Computed values

Calculations on the band of the bend of OH bonded to Hf and Si (one mode per cell) at the reacting site before the step O-HfCl3* + H2O2 → O-HfCl2(OOH)* + HCl (earlier: HfCl4 binds at O-H and loses Cl as HCl) on low-cristobalite SiO2(101) (single-silanol coverage: 4.9 nm⁻²) (computational cell 1.6 nm² in area) with DFT (PBEsol) (remark: not checked against measurements) yield an infrared intensity (per cell, field normal to the surface) of 110 km/mol. Calculations on the band of the rock of BH2 bonded to Ge and Si (mixed with the bend of SiH bonded to three Si; one mode per cell) at the reacting site after the step BH3(g) + H* → BH2* + H2(g) (at a surface Ge atom next to Si) on (2×1) phase of H-covered Si(001) (computational cell 2.4 nm² in area) with rev-vdW-DF2 (remark: not checked against measurements; the product may have lower forms) yield an infrared intensity (per cell, field normal to the surface) of 0.2 km/mol. With rev-vdW-DF2, we obtain for the band of the scissor of NH2 bonded to Si (one mode per cell) at the reacting site before the step N-HfCl2(NH2)* + NH3 → N-HfCl(NH2)2* + HCl (earlier: HfCl4 binds at N-H and loses Cl as HCl, then NH3 replaces the grafted group's Cl with NH2, releasing HCl) on NH2/NH-terminated β-Si3N4(0001) (6.0 NH2 nm⁻², 6.0 NH nm⁻²) (computational cell 1.5 nm² in area) (remark: not checked against measurements) an infrared intensity (per cell, field normal to the surface) of 21 km/mol. With DFT (PBEsol), we obtain for the band of the antisymmetric C-H stretch of CH3 bonded to C (6 modes per cell) at the reacting site after the step SiH3(NiPr2) → SiH3* + NiPr2* on bare (0001)-oriented Ru (computational cell 1.0 nm² in area) (remark: not checked against measurements; the product may have lower forms) an infrared intensity (per cell, field normal to the surface) of 6.3 km/mol. Calculations on the band of the up-and-down vibration of H bonded to three Ir (mixed with the in-plane vibration of H bonded to three Ir; 2 modes per cell) at the reacting site after the step SiH3* → SiH2* + H* (earlier: SiH4 dissociates at its bond to H) on bare (111)-oriented Ir (computational cell 1.0 nm² in area) with rev-vdW-DF2 (remark: not checked against measurements; one H had left the Si atom beforehand, which the equation doesn't show; the product may have lower forms) yield an infrared intensity (per cell, field normal to the surface) of 1.0 km/mol. With rev-vdW-DF2, we obtain for the band of the scissor of CH2 bonded to C and N (mixed with the antisymmetric deformation of CH3 bonded to C; 3 modes per cell) at the reacting site after the step Ge-H* + Hf(NEtMe)4 → Ge-Hf(NEtMe)3* + HNEtMe on H/Ge(100)-(2×1) at 1 ML coverage (one H on each dimerized Ge) (computational cell 1.3 nm² in area) (remark: not checked against measurements; the product may have lower forms) an infrared intensity (per cell, field normal to the surface) of 1.2 km/mol. Calculations on the band of the skeletal bend at Si bonded to two C, N and O (2 modes per cell) at the reacting site after the step O-H* + SiMe2(NMe2)2 → O-SiMe2(NMe2)* + HNMe2 on hydroxylated m-HfO2(-111) surface (OH coverage: 2.3 nm⁻² terminal, 2.3 nm⁻² bridging) (computational cell 1.3 nm² in area) with DFT (PBEsol) (remark: not checked against measurements; the product may have lower forms; less sure, as it couples to atoms that were held; rough, from few k-points) yield an infrared intensity (per cell, summed over both in-plane directions) of 26 km/mol. With rev-vdW-DF2, we obtain for the band of the In-O stretch of OH bonded to Ga and In (mixed with the Ga-O stretch of OH bonded to Ga and In; one mode per cell) at the reacting site after the step O-H* + AlMe3 → O-AlMe2* + CH4 on amorphous InGaZnO4 with 6.9 OH per nm² (1.2 nm² cell) (remark: not checked against measurements; one small patch, and a learned potential made the glass; the product may have lower forms; less sure, as it couples to atoms that were held) an infrared intensity (per cell, field normal to the surface) of 2.3 km/mol. Calculations on the band of the in-plane vibration of H bonded to three Cu (the lower in wavenumber of 2 such; one mode per cell) at the reacting site after the step aniline → NHPh* + H* (aniline dissociates at a bond to H) on bare (111)-oriented Cu (computational cell 0.9 nm² in area) with r²SCAN+rVV10 (remark: not checked against measurements; the product may have lower forms) yield an infrared intensity (per cell, field normal to the surface) of 0.1 km/mol. Calculations on the band of the rock of CH3 bonded to O (2 modes per cell) at the reacting site before the step OMe* → H2C=O* + H* (earlier: OMe is adsorbed alone) on bare (110)-oriented Mo (computational cell 1.1 nm² in area) with r²SCAN+rVV10 (remark: not checked against measurements) yield an infrared intensity (per cell, field normal to the surface) of 0.1 km/mol. Calculations on the band of the O-H stretch of weakly hydrogen-bonded OH bonded to two Al (the higher in wavenumber of 2 such; one mode per cell) at the reacting site before the step O-SiMe3* + Al2Me6 → O-Al2Me5* + SiMe4 (earlier: SiMe3(NMe2) binds at O-H and loses NMe2 as HNMe2) on hydroxylated α-Al2O3(0001), with 15.3 bridging OH per nm² (1.4 nm² cell) with DFT (PBEsol) (remark: not checked against measurements) yield an infrared intensity (per cell, field normal to the surface) of 59 km/mol.